{"formula": "gaseous GeH2(OH)2", "case": "name: dihydroxygermane", "xc": "binary-encounter-Bethe (BEB) theory on G0W0 levels//ωB97X-D3(BJ)", "remark": "not checked against measurements", "12 eV total electron ionisation (EI) cross-section [Å²]": 0.0207, "15 eV total electron ionisation (EI) cross-section [Å²]": 0.712, "20 eV total electron ionisation (EI) cross-section [Å²]": 2.36, "30 eV total electron ionisation (EI) cross-section [Å²]": 4.90, "50 eV total electron ionisation (EI) cross-section [Å²]": 7.15, "70 eV total electron ionisation (EI) cross-section [Å²]": 7.78}
{"formula": "gaseous AlF3(PMe3)", "case": "name: trifluoro(trimethylphosphine)aluminium", "xc": "binary-encounter-Bethe (BEB) theory on G0W0 levels//ωB97X-D3(BJ)", "remark": "not checked against measurements", "12 eV total electron ionisation (EI) cross-section [Å²]": 0.0951, "15 eV total electron ionisation (EI) cross-section [Å²]": 0.773, "20 eV total electron ionisation (EI) cross-section [Å²]": 4.36, "30 eV total electron ionisation (EI) cross-section [Å²]": 10.3, "50 eV total electron ionisation (EI) cross-section [Å²]": 15.8, "70 eV total electron ionisation (EI) cross-section [Å²]": 17.4}
{"formula": "gaseous OCH2CF3", "case": "name: 2,2,2-trifluoroethoxyl radical", "xc": "binary-encounter-Bethe (BEB) theory on G0W0 levels//ωB97X-D3(BJ)", "remark": "not checked against measurements", "12 eV total electron ionisation (EI) cross-section [Å²]": 0.00423, "15 eV total electron ionisation (EI) cross-section [Å²]": 0.180, "20 eV total electron ionisation (EI) cross-section [Å²]": 1.23, "30 eV total electron ionisation (EI) cross-section [Å²]": 3.89, "50 eV total electron ionisation (EI) cross-section [Å²]": 6.92, "70 eV total electron ionisation (EI) cross-section [Å²]": 8.18}
{"formula": "gaseous [AlH3]2", "case": "name: aluminium trihydride dimer", "xc": "binary-encounter-Bethe (BEB) theory on G0W0 levels//ωB97X-D3(BJ)", "remark": "not checked against measurements", "12 eV total electron ionisation (EI) cross-section [Å²]": 0.0848, "15 eV total electron ionisation (EI) cross-section [Å²]": 1.58, "20 eV total electron ionisation (EI) cross-section [Å²]": 4.18, "30 eV total electron ionisation (EI) cross-section [Å²]": 7.19, "50 eV total electron ionisation (EI) cross-section [Å²]": 8.76, "70 eV total electron ionisation (EI) cross-section [Å²]": 8.63}
{"formula": "gaseous SiF4(PMe3)", "case": "name: tetrafluoro(trimethylphosphine)silicon", "xc": "binary-encounter-Bethe (BEB) theory on G0W0 levels//ωB97X-D3(BJ)", "remark": "not checked against measurements", "12 eV total electron ionisation (EI) cross-section [Å²]": 0.182, "15 eV total electron ionisation (EI) cross-section [Å²]": 0.843, "20 eV total electron ionisation (EI) cross-section [Å²]": 4.32, "30 eV total electron ionisation (EI) cross-section [Å²]": 10.6, "50 eV total electron ionisation (EI) cross-section [Å²]": 16.5, "70 eV total electron ionisation (EI) cross-section [Å²]": 18.5}
{"formula": "gaseous CuClBr", "case": "name: bromochlorocopper", "xc": "binary-encounter-Bethe (BEB) theory on G0W0 levels//ωB97X-D3(BJ)", "remark": "not checked against measurements", "12 eV total electron ionisation (EI) cross-section [Å²]": 0.190, "15 eV total electron ionisation (EI) cross-section [Å²]": 1.60, "20 eV total electron ionisation (EI) cross-section [Å²]": 3.89, "30 eV total electron ionisation (EI) cross-section [Å²]": 6.88, "50 eV total electron ionisation (EI) cross-section [Å²]": 9.44, "70 eV total electron ionisation (EI) cross-section [Å²]": 10.1}
{"formula": "gaseous GeMe3(OSiH3)", "case": "name: trimethyl(siloxy)germane", "xc": "binary-encounter-Bethe (BEB) theory on G0W0 levels//ωB97X-D3(BJ)", "remark": "not checked against measurements", "12 eV total electron ionisation (EI) cross-section [Å²]": 0.404, "15 eV total electron ionisation (EI) cross-section [Å²]": 2.20, "20 eV total electron ionisation (EI) cross-section [Å²]": 6.75, "30 eV total electron ionisation (EI) cross-section [Å²]": 13.1, "50 eV total electron ionisation (EI) cross-section [Å²]": 18.0, "70 eV total electron ionisation (EI) cross-section [Å²]": 18.8}